When the aqueous oxidation of the Ga-As bond of Ga(OH)2(H2O)-AsH2 (a cluster model of GaAs) by H2O2 (3 further explicit waters, etchant at 1 mol/L, an alternative to the lowest path found, multistep oxidation) is calculated with ωB97M-V/SMD//B3LYP-D4 (remark: this method missed its lab check; probably too high, as this functional overestimates saddles with a long O-O bond; the metal has fewer neighbors than in many solids, so may react far more easily than its film; the metal may hold too few waters; ωB97M-V's barriers on metals are below measured ones), the Gibbs energy barrier at 25 °C (largest rise from the reactants or any minimum reached first) is 117.1 kJ/mol.

We ran HSE06 on r²SCAN geometries on a Ga atom (bonded to 6 O at 1.94 to 2.18 Å) in amorphous InGaZnO₄ (undefected host, quenched structure no. 7) (remark: such values missed their lab check; a learned potential made the glass) and found that its quadrupole coupling C_Q of ⁷¹Ga is 13.3 MHz.

We ran transition-state theory on HSE06-D3(BJ)//r²SCAN+rVV10 on the reaction [C5HF6O2]* + RuO4 → [C5HF6O2]O2RuO2* at a full inhibitor layer of hexafluoroacetylacetone (enol) (bound by Hhfac + NH2* → C5HO2F6* + NH3; 1.7 per nm²) on a-Si₃N₄ slab terminated by NH₂ (4.3 nm⁻²) and NH (4.3 nm⁻²) (1.16 nm² surface unit cell, gas-phase pressure of 10 Pa) (remark: not checked against measurements; its edge-sharing tetrahedra may be unusually reactive; its electronic state is in doubt; one patch of a glass that a learned potential made; the product can fall back, so it assumes a further step that takes 1 s; the slab has a lower form; with estimated vibrations) and found that its log10 of the net rate per site in s⁻¹, ignoring competing reactions (150 °C) is -1.1, its log10 of the net rate per site in s⁻¹, ignoring competing reactions (250 °C) is -0.8 and its log10 of the net rate per site in s⁻¹, ignoring competing reactions (350 °C) is -0.6.

We ran r²SCAN+rVV10 on one Ti atom on a free-standing 1H-MoSe₂ monolayer with a top-bottom Se vacancy pair at the closest possible separation (adsorption geometry, 79-atom sheet under periodic boundary conditions) and found that its highest filled level relative to the vacuum (on the atom's side) is -5.19 eV and its lowest empty level relative to the vacuum (on the atom's side) is -4.13 eV.

We ran DFT (LDA) on ytterbium-doped AlN, rocksalt phase, doping level 8.33% of cation sites (no applied stress, one SQS realization with cell contents Al₄₄Yb₄N₄₈) (remark: not checked against measurements) and found that its lattice constant a is 4.093 Å.

We ran r²SCAN+rVV10 on Be,O-codoped wurtzite Al₀.₇₅Sc₀.₂₅N with 4.17% of the cation sites occupied by Be and 4.17% of the anion sites by O (no applied stress, one SQS realization with cell contents Al₃₄Sc₁₂Be₂N₄₆O₂) and found that its static permittivity perpendicular to c (at fixed strain) is 8.95 and its static permittivity along c (at fixed strain) is 12.08.

We ran PBEsol + Boltzmann transport with a constant mean free path on Sn₃NiHf₅ (P6₃/mcm, hexagonal) (DFT-r2SCAN optimised crystal structure) (remark: the same calculation in r2SCAN missed its lab check; so anisotropic that a polycrystal's value can lie far from the mean) and found that its apparent carrier density from the size of the mean Hall coefficient at 295 K is 30.8 ×10²² cm⁻³ and its Hall mobility at 295 K per nm of mean free path is 0.121 cm²/(V s).

We ran RPBE//r²SCAN+rVV10 on the reaction Cu(acac)2 → Cu(acac)* + acac* (dissociative adsorption) on Ir(111) clean surface (1.02 nm² supercell) (remark: not checked against measurements) and found that its reaction energy (from the separated reactants to the product) is -0.12 eV.

We ran PBE0-D3(BJ)//ωB97X-D3(BJ) on the gas-phase dissociative electron attachment e⁻ + SnF → Sn + F⁻ (remark: not checked against measurements; an atom's spin-orbit lowering may be too small) and found that its thermochemical threshold energy at 0 K is 1.60 eV.

We ran DFT-PBEsol on anatase TiO2 with 2 Er for Ti and 1 O vacancy in 12 formula units (lowest arrangement found, stress-free, space group P1, the ideal anatase cell's axes a ≤ b, single domain at 0 K and fixed strain) (remark: the same calculation in r2SCAN+rVV10 missed its lab check; the cell is polar, so this may be a frozen ferroelectric's response) and found that its permittivity between fields of ±1 MV/cm (along a) is 59.5, its polarization induced by 1 MV/cm (along a, in the stiffer sense) is 3.96 μC/cm², its energy density stored at 1 MV/cm (along a, in the stiffer sense) is 1.89 J/cm³, its polarization induced by 1 MV/cm (along a, in the softer sense) is 6.40 μC/cm² and its energy density stored at 1 MV/cm (along a, in the softer sense) is 3.31 J/cm³.

We ran r²SCAN with spin–orbit coupling + Boltzmann transport with a constant mean free path on NiAsSe (P2₁3, cubic) (DFT-r2SCAN optimised crystal structure) (remark: not checked against measurements) and found that its transverse orbital magnetoresistance Δρ/ρ (averaged over three axes, with field times mean free path at 100 T nm) is 1.8 %, its transverse orbital magnetoresistance Δρ/ρ (averaged over three axes, with field times mean free path at 1000 T nm) is 47 %, its longitudinal orbital magnetoresistance Δρ/ρ (averaged over three axes, with field times mean free path at 100 T nm) is 0.60 % and its longitudinal orbital magnetoresistance Δρ/ρ (averaged over three axes, with field times mean free path at 1000 T nm) is 18 %.

When the bound S–vacancy pair, with the vacancy on the Ir site, in AlIr (Pm-3m, cubic) is calculated with PBEsol on rescaled r²SCAN geometries (remark: not checked against measurements; the real crystal is probably full of vacancies, unlike this ideal one; the small cell strains the interstitial, raising its energy), the log10 of the vacancies per host atom needed to trap half of the S (100 °C) is -50.8, the log10 of the vacancies per host atom needed to trap half of the S (400 °C) is -28.4 and the log10 of the vacancies per host atom needed to trap half of the S (800 °C) is -18.1.